Computed values

## monoclinic Zn₃Sb₂ (space group #12), +1.2% equibiaxial strain in (010)
r²SCAN results
unit-cell parameter a: 16.71 Å
b: 4.410 Å
length of lattice vector c: 7.714 Å
volumetric mass density: 5.658 g/cm^3
average nearest-neighbour interatomic distance: 2.581 Å
shortest Sb–neighbor distance in the first coordination shell: 2.585 Å
experiment: unstrained Zn3Sb2 (phase not stated): density 6.327 g/cm³ (specific gravity)